| Compound | Space group | experiment | Method | Result |
|---|---|---|---|---|
| AtBr2K | R-3m | - | r2SCAN+rVV10 | formation enthalpy -1.01 eV/atom |
| rock-salt barium sulfide | Fm-3m | density 4.25 g/cm³ (cubic, 298 K), bulk modulus 55.1 GPa (powder, isothermal, pressure derivative assumed 5.5, static compression) | r2SCAN+rVV10 | elastic shear modulus 26.6 GPa; Young's modulus E 67.0 GPa; ν 0.26; crystal density 4.31 g cm⁻³; bulk modulus (K) 46.7 GPa; universal anisotropy 0.96 |
| Au10Ga2Sr | Fmmm | - | DFT (r2SCAN) | absorption cross section per unit volume of a small sphere in water from 400 to 700 nm 23 μm²/μm³; absorption cross section per unit volume of a small sphere in water from 700 to 1350 nm 2.8 μm²/μm³ |
| In9Rh2 | P21/c | - | DFT (r2SCAN) | 4d-projected electron count per Rh site in the occupied bands 8.5; Rh 4d-band center vs. E_F (occupied states) -2.70 eV; 5s-projected electron count per In site in the occupied bands 1.1; In 5s-band center vs. E_F (occupied states) -5.48 eV; 5p-projected electron count per In site in the occupied bands 1.9; In 5p-band center vs. E_F (occupied states) -3.72 eV |
| Pd2PtSn3Y3 | P-62m | - | DFT (r2SCAN) | ε_2^inter(3 eV) 19; ε_2^inter(5 eV) 8.3 |
| AlBiCl4Te | I-4 | - | r2SCAN+rVV10 | elastic shear modulus 6.9 GPa; Young's modulus E 18.2 GPa; ν 0.33; crystal density 3.93 g cm⁻³; bulk modulus (K) 17.2 GPa; universal anisotropy 0.47 |
| Mn5O24P6Ti | P1 | - | r2SCAN+U | B_0 131 GPa |
| Ag2BiSbTe4 | I-4m2 | - | r2SCAN+rVV10 | product of resistivity and electron mean free path along the least favourable axis 104 ×10⁻¹⁶ Ω m² |